{"compound": "isolated W adatom on Au(111) under 1.5% biaxial tensile strain", "method": "transition-state theory on PBEsol with r²SCAN+rVV10's prefactor", "remark": "not checked against measurements; the adatom is metastable, as it's lower once it enters or rearranges the surface; the prefactor is assumed, and may be tenfold off", "surface exchange rate per path for the adatom at 25 °C [s⁻¹]": 1.8e+08, "surface exchange rate per path for the adatom at 100 °C [s⁻¹]": 1.2e+09, "surface exchange rate per path for the adatom at 250 °C [s⁻¹]": 1.1e+10, "surface exchange rate per path for the adatom at 400 °C [s⁻¹]": 3.5e+10}